Calculated properties

Calculations on CaCu2O2 in I41/amd with DFT (r2SCAN) yield a ⟨ħω_LO⟩ of 34 meV.
Calculations on CaHfN2 in R-3m with DFT (r2SCAN) yield a ⟨ħω_LO⟩ of 70 meV.